OsAl (Pm-3m), Sn migration by the vacancy mechanism, on Al's site, paired with a vacancy of Al, rich limits set by the pure elements or spontaneous vacancies, ignoring other compounds by optB86b-vdW on r²SCAN geometries (remark: the same calculation in r2SCAN missed its lab check; an upper bound; diffusion in real samples may be far faster) → diffusion activation energy at the equilibrium vacancy concentration under Os-rich conditions 5.58 eV, diffusion activation energy at the equilibrium vacancy concentration under Al-rich conditions 6.32 eV
cubic RhAl (Pm-3m, #221), Sb diffusing by the vacancy mechanism, Al-site species + V_Al pair, chemical-potential range cut off by elemental precipitation or spontaneous vacancies, stability against other compounds not imposed by DFT-r2SCAN (remark: this method missed its lab check; an upper bound; diffusion in real samples may be far faster) → diffusion activation energy at the equilibrium vacancy concentration under Rh-rich conditions 1.62 eV, diffusion activation energy at the equilibrium vacancy concentration under Al-rich conditions 3.41 eV
tetragonal WSi2 (I4/mmm, #139), Ir diffusing by the vacancy mechanism, from Ir_Si plus V_Si, ground-state pair has Ir moved to the W sublattice, rich-limit chemical potentials from the elements or vanishing vacancy formation energy, competing compounds neglected by RPBE on r²SCAN geometries (remark: the same calculation in r2SCAN missed its lab check; may not be converged with the cell's size; an upper bound; sensitive to the numerical settings; diffusion in real samples may be far faster) → diffusion activation energy at the equilibrium vacancy concentration under W-rich conditions 1.66 eV, diffusion activation energy at the equilibrium vacancy concentration under Si-rich conditions 2.11 eV
cubic RuSi (Pm-3m, #221), La diffusing by the vacancy mechanism, Si-site species + V_Si pair, chemical-potential range cut off by elemental precipitation or spontaneous vacancies, stability against other compounds not imposed by RPBE on r²SCAN geometries (remark: the same calculation in r2SCAN missed its lab check; diffusion in real samples may be far faster) → diffusion activation energy at the equilibrium vacancy concentration under Ru-rich conditions 1.29 eV, diffusion activation energy at the equilibrium vacancy concentration under Si-rich conditions 1.76 eV
HfC (Fm-3m), Mn migration by the vacancy mechanism, on Hf's site, paired with a vacancy of Hf, rich limits set by the pure elements or spontaneous vacancies, ignoring other compounds by RPBE on r²SCAN geometries (remark: the same calculation in r2SCAN missed its lab check; a lower path may be missing; diffusion in real samples may be far faster) → diffusion activation energy at the equilibrium vacancy concentration under Hf-rich conditions 10.85 eV, diffusion activation energy at the equilibrium vacancy concentration under C-rich conditions 9.73 eV
hexagonal MoP (P-6m2, #187), Au diffusing by the vacancy mechanism, Mo-site species + V_Mo pair, chemical-potential range cut off by elemental precipitation or spontaneous vacancies, stability against other compounds not imposed by DFT-r2SCAN (remark: this method missed its lab check; a structure wasn't relaxed in its final electronic state; a saddle isn't fully relaxed; diffusion in real samples may be far faster) → diffusion activation energy at the equilibrium vacancy concentration under Mo-rich conditions 5.78 eV, diffusion activation energy at the equilibrium vacancy concentration under P-rich conditions 4.37 eV
cubic W (Im-3m, #229), Sc diffusing by the vacancy mechanism, on the W sublattice, in a pair with one W vacancy by RPBE on r²SCAN geometries (remark: the same calculation in r2SCAN missed its lab check on differences between solutes) → E_a for diffusion, equilibrium c_v 4.84 eV, activation energy of diffusion at a fixed vacancy concentration 1.60 eV
orthorhombic Ni2Si (Pnma, #62), Mg diffusing by the vacancy mechanism, substitutional on the Ni site, paired with a Ni vacancy, b < a < c setting, chemical potentials limited by the elemental phases or spontaneous vacancy formation, competing compounds neglected by optB86b-vdW on r²SCAN geometries (remark: the same calculation in r2SCAN missed its lab check; diffusion in real samples may be far faster) → diffusion activation energy at the equilibrium vacancy concentration under Ni-rich conditions 2.37 eV, diffusion activation energy at the equilibrium vacancy concentration under Si-rich conditions 1.57 eV
cubic Ni3Si (Pm-3m, #221), W diffusing by the vacancy mechanism, Ni-site species + V_Ni pair, chemical-potential range cut off by elemental precipitation or spontaneous vacancies, stability against other compounds not imposed by RPBE on r²SCAN geometries (remark: the same calculation in r2SCAN missed its lab check; an upper bound; diffusion in real samples may be far faster) → diffusion activation energy at the equilibrium vacancy concentration under Ni-rich conditions 2.07 eV, diffusion activation energy at the equilibrium vacancy concentration under Si-rich conditions 1.50 eV
trigonal Ta2N (P-31m, #162), K diffusing by the vacancy mechanism, Ta-site species + V_Ta pair, chemical-potential range cut off by elemental precipitation or spontaneous vacancies, stability against other compounds not imposed by optB86b-vdW on r²SCAN geometries (remark: the same calculation in r2SCAN missed its lab check; diffusion in real samples may be far faster) → diffusion activation energy at the equilibrium vacancy concentration under Ta-rich conditions 6.14 eV, diffusion activation energy at the equilibrium vacancy concentration under N-rich conditions 4.59 eV
tetragonal NbAl3 (I4/mmm, #139), Rh diffusing by the vacancy mechanism, Al-site species + V_Al pair, chemical-potential range cut off by elemental precipitation or spontaneous vacancies, stability against other compounds not imposed by PBEsol on r²SCAN geometries (remark: the same calculation in r2SCAN missed its lab check; diffusion in real samples may be far faster) → diffusion activation energy at the equilibrium vacancy concentration under Nb-rich conditions 3.70 eV, diffusion activation energy at the equilibrium vacancy concentration under Al-rich conditions 4.26 eV
W2C (P-31m), La migration by the vacancy mechanism, on W's site, paired with a vacancy of W, rich limits set by the pure elements or spontaneous vacancies, ignoring other compounds by DFT-r2SCAN (remark: this method missed its lab check; diffusion in real samples may be far faster) → diffusion activation energy at the equilibrium vacancy concentration under W-rich conditions 3.39 eV, diffusion activation energy at the equilibrium vacancy concentration under C-rich conditions 3.35 eV